[r2SCAN meta-GGA] Pd3 Te1 [I-4]: mean Bader charge (Pd) = -0.11 e, mean Bader charge (Te) = 0.33 e
[r2SCAN meta-GGA] Ba3 O6 Rh1 [C2/m]: mean Bader charge (Ba) = 1.57 e, mean Bader charge (Rh) = 2.02 e, mean Bader charge (O) = -1.12 e
[r²SCAN+rVV10] C18H14Cl2CoN2 [P2/c]: mean Bader charge (N) = -1.34 e, mean Bader charge (H) = 0.08 e, mean Bader charge (Co) = 1.20 e, mean Bader charge (C) = 0.09 e, mean Bader charge (Cl) = -0.68 e
[r2SCAN meta-GGA] Mn1 Pt5 Sn1 [P4/mmm]: mean Bader charge (Mn) = 1.14 e, mean Bader charge (Pt) = -0.44 e, mean Bader charge (Sn) = 1.07 e
[r²SCAN+rVV10] K2 S6 Sb2 U1 [C2/m]: mean Bader charge (K) = 0.82 e, mean Bader charge (U) = 2.10 e, mean Bader charge (Sb) = 1.30 e, mean Bader charge (S) = -1.06 e
[r2SCAN meta-GGA] Ac1 Ge1 N5 Th2 [I4/mcm]: mean Bader charge (Ac) = 2.10 e, mean Bader charge (Th) = 2.41 e, mean Bader charge (Ge) = 1.90 e, mean Bader charge (N) = -1.76 e
[r2SCAN meta-GGA] Ir1 O6 Pd1 Sr3 [C2/c]: mean Bader charge (Sr) = 1.60 e, mean Bader charge (Pd) = 0.73 e, mean Bader charge (Ir) = 1.63 e, mean Bader charge (O) = -1.19 e
[r2SCAN meta-GGA] In1 Mg1 Na1 O12 S3 [R3c]: mean Bader charge (Na) = 0.92 e, mean Bader charge (Mg) = 1.81 e, mean Bader charge (In) = 2.18 e, mean Bader charge (S) = 4.15 e, mean Bader charge (O) = -1.45 e
[r2SCAN meta-GGA] As1 Bi1 C2 Sc4 [P-6m2]: mean Bader charge (Sc) = 1.68 e, mean Bader charge (C) = -2.22 e, mean Bader charge (Bi) = -0.89 e, mean Bader charge (As) = -1.39 e
[r2SCAN meta-GGA] Al4 Pt1 Sr2 Zn3 [P-4m2]: mean Bader charge (Sr) = 1.35 e, mean Bader charge (Pt) = -2.48 e, mean Bader charge (Zn) = -1.16 e, mean Bader charge (Al) = 0.81 e
[r2SCAN meta-GGA] Mg8 Zr1 [I4/mmm]: mean Bader charge (Mg) = 0.51 e, mean Bader charge (Zr) = -4.10 e
[r²SCAN+U] Ca1 Cu2 Eu2 O6 [C2/c]: mean Bader charge (Ca) = 1.57 e, mean Bader charge (Eu) = 2.00 e, mean Bader charge (Cu) = 1.12 e, mean Bader charge (O) = -1.30 e
[r2SCAN meta-GGA] Co1 Ga3 La3 Si2 [P-62m]: mean Bader charge (La) = 1.34 e, mean Bader charge (Co) = -0.58 e, mean Bader charge (Ga) = -0.28 e, mean Bader charge (Si) = -1.30 e
[r2SCAN meta-GGA] Sr2PtZn3Ga4 [P-4m2]: mean Bader charge (Sr) = 1.38 e, mean Bader charge (Pt) = -1.25 e, mean Bader charge (Zn) = -0.25 e, mean Bader charge (Ga) = -0.19 e
[r2SCAN meta-GGA] TiRhPt3 [C2/m]: mean Bader charge (Ti) = 1.63 e, mean Bader charge (Rh) = -0.07 e, mean Bader charge (Pt) = -0.52 e
[r2SCAN meta-GGA] B2 Fe5 Ge1 Nb2 [P4/mbm]: mean Bader charge (Nb) = 1.25 e, mean Bader charge (Fe) = -0.12 e, mean Bader charge (Ge) = -0.31 e, mean Bader charge (B) = -0.78 e